First-principles data

gas-phase dissociative ionization e⁻ + InH3(NMe3) → InH3 + NMe3⁺ + 2 e⁻ by B2GP-PLYP-D3(BJ)//ωB97X-D3(BJ) (remark: not checked against measurements) -> thermochemical reaction threshold ΔE(0 K) 8.70 eV
H_i defect in amorphous In-Ga-Zn oxide, cation ratio In:Ga:Zn = 4:1:1, 174-atom supercell, sample 6 by HSE06 (relaxed in HSE06) + transition-state theory with r2SCAN prefactors (remark: a learned potential made the glass; the activation energy is too high, to judge by measurements) -> log10 of the defect diffusion coefficient in cm²/s for charge state +1 at 100 °C -21.7, log10 of the defect diffusion coefficient in cm²/s for charge state +1 at 200 °C -17.1, log10 of the defect diffusion coefficient in cm²/s for charge state +1 at 300 °C -14.1, log10 of the defect diffusion coefficient in cm²/s for charge state +1 at 400 °C -12.0
a-InGaZnO4 (low density, 5.53 g/cc), Zn atom (bonded to 4 O at 1.99 to 2.11 Å), pristine structure from quench run 3 by DFT (r2SCAN) (remark: such values missed their lab check; a learned potential made the glass) -> ⁶⁷Zn C_Q -11.6 MHz, electric field gradient asymmetry parameter 0.87
bare (010) surface of NiSi (space group Pnma, b < a and b < c), surface Ni atom (bonded to 4 Si, and to C and Co of the adsorbate; level with the adsorbate-free surface's top heavy atom) beside intact adsorbed CoCp(CO)2, surface coverage 0.89 nm⁻² by r2SCAN on r2SCAN+rVV10 geometries (remark: the thin slab distorts; the surface is metastable, as it has a lower form; partly dissociated, with a bond stretched by over 18%; a bond of the surface opens) -> initial-state Bader charge of Ni (no core hole) -0.35 e, Bader atomic charge q(Ni) in the core-hole final state, hole charge counted -0.02 e